r²SCAN predicts that the (001) surface of NbPt3 [Pmmn] has a surface energy σ of 1.92 J/m2.
r2SCAN+U predicts that rhombohedral Ra7Ca2Mn3V2O20 [R-3m] has a maximum on-site magnetic moment of 2.57 Bohr magnetons, a saturation magnetisation μ_0M_s of 0.00 T and an energy of the lowest non-ferromagnetic order relative to the ferromagnetic state of -16 meV per magnetic atom.
r²SCAN gives the (21-30) facet of C14 Ti2Ni3Si a vacuum work function of 4.21 eV.
r²SCAN gives monoclinic Ag2CdSnTeSe3 [Cm] (temperature: 300, doping: 20) an n-type power factor anisotropy at 300 K (best-axis peak over worst-axis value at the same doping) of 1.0, a Nv*K* for holes (p = 10²⁰ cm⁻³, T = 300 K) of 1.9, a p-type PF_best/PF_worst at 300 K and the optimal doping for the best axis of 12.7 and a dual-sign Seebeck coefficient at 300 K of -25 uV/K.